First-principles data

According to GGA-PBEsol, tetragonal ordered Sn$_{0.5}$Si$_{0.5}$C (P-4m2) (+3% biaxial strain in the (110) plane) (remark: without LO-TO splitting) has a highest-frequency Γ mode without LO–TO splitting of 680 cm-1.
According to PET-MAD-S 1.6 (machine-learned potential), tetragonal NiPtHf$_2$Ge$_2$ (P-4m2) (+2% biaxial strain in the (001) plane, other dimensions held) (remark: without LO-TO splitting) has a highest-frequency Γ mode without LO–TO splitting of 225 cm-1.
According to GGA-PBE, NiH (Fm-3m) (remark: without LO-TO splitting) has a highest-frequency Γ mode without LO–TO splitting of 525 cm-1.
At the GGA-PBEsol level, hexagonal WP (P-6m2) (+3% biaxial strain in the (0001) plane, other dimensions held) (remark: without LO-TO splitting) shows a highest-frequency Γ mode without LO–TO splitting of 376 cm-1.
At the GGA-PBE level, a sheet of ordered GeS$_{0.5}$Se$_{0.5}$ (+1.5% biaxial strain in its plane) (remark: without LO-TO splitting) shows a highest-frequency Γ mode without LO–TO splitting of 307 cm-1.
According to r²SCAN, orthorhombic ordered Ge$_{0.25}$Si$_{0.75}$O$_2$ (Immm) (+3% biaxial strain in the (010) plane, other dimensions held) (remark: without LO-TO splitting) has a highest-frequency Γ mode without LO–TO splitting of 871 cm-1.
At the PET-OMAD-S+D3(BJ) (machine-learned potential) level, trigonal Sc$_2$YN$_3$ (P-3m1) (-0.8% uniaxial strain along [1-100]) (remark: without LO-TO splitting) shows a highest-frequency Γ mode without LO–TO splitting of 655 cm-1.
According to GGA-PBEsol, trigonal ThLi$_2$N$_2$ (P-3) (at 6 GPa) (remark: without LO-TO splitting) has a highest-frequency Γ mode without LO–TO splitting of 596 cm-1.
According to GGA-PBEsol, trigonal MoTa$_2$ (P-3m1) (remark: without LO-TO splitting) has a highest-frequency Γ mode without LO–TO splitting of 203 cm-1.
At the SevenNet-l3i5 (machine-learned potential) level, Na2CrO2 (Immm) (remark: without LO-TO splitting) shows a highest-frequency Γ mode without LO–TO splitting of 497 cm-1.
According to PET-MAD-S 1.6 (machine-learned potential), monoclinic Nb$_5$TaSb$_6$ (Cm) (remark: without LO-TO splitting) has a highest-frequency Γ mode without LO–TO splitting of 238 cm-1.
According to MACE-MPA-0 (machine-learned potential), monoclinic Ga$_2$Sc$_2$SiO$_8$ (C2/m) (remark: without LO-TO splitting) has a highest-frequency Γ mode without LO–TO splitting of 815 cm-1.
According to MACE-MPA-0 (machine-learned potential), tetragonal AlCu$_2$Ru (P4/mmm) (remark: without LO-TO splitting) has a highest-frequency Γ mode without LO–TO splitting of 259 cm-1.
According to GGA-PBEsol, wurtzite CdSe (P63mc) (remark: without LO-TO splitting) has a highest-frequency Γ mode without LO–TO splitting of 186 cm-1.
According to GGA-PBEsol, cubic CaCl$_2$ (Fm-3m) (remark: without LO-TO splitting) has a highest-frequency Γ mode without LO–TO splitting of 194 cm-1.
At the GGA-PBE level, tetragonal AlGa$_2$PAs$_2$ (I-4m2) (+1% biaxial strain in the (001) plane) (remark: without LO-TO splitting) shows a highest-frequency Γ mode without LO–TO splitting of 371 cm-1.
According to GGA-PBE, hexagonal ordered Ta$_{0.5}$Nb$_{0.5}$N (P-6m2) (remark: without LO-TO splitting) has a highest-frequency Γ mode without LO–TO splitting of 595 cm-1.
At the GGA-PBE level, rock salt TiN (-3% uniaxial strain along [001]) (remark: without LO-TO splitting) shows a highest-frequency Γ mode without LO–TO splitting of 597 cm-1.
According to GGA-PBEsol, orthorhombic PbCaPBr (Pmm2) (remark: without LO-TO splitting) has a highest-frequency Γ mode without LO–TO splitting of 293 cm-1.
According to GGA-PBEsol, cubic ordered Ba$_{0.5}$Sr$_{0.5}$HfO$_3$ (Fm-3m) (remark: without LO-TO splitting) has a highest-frequency Γ mode without LO–TO splitting of 838 cm-1.
According to r²SCAN, rhombohedral LuNaS$_2$ (R-3m) (+1.2% shear strain between [1-100] and [11-20]) (remark: without LO-TO splitting) has a highest-frequency Γ mode without LO–TO splitting of 290 cm-1.
According to r²SCAN, rhombohedral ZrMg (R-3m) (remark: without LO-TO splitting) has a highest-frequency Γ mode without LO–TO splitting of 234 cm-1.
According to r²SCAN, vacancy-ordered double perovskite TiRb$_2$Cl$_6$ (Fm-3m) (remark: without LO-TO splitting) has a highest-frequency Γ mode without LO–TO splitting of 329 cm-1.
At the MACE-MPA-0 (machine-learned potential) level, monoclinic Co$_3$Pd$_3$FeMn (P2/m) (remark: without LO-TO splitting) shows a highest-frequency Γ mode without LO–TO splitting of 226 cm-1.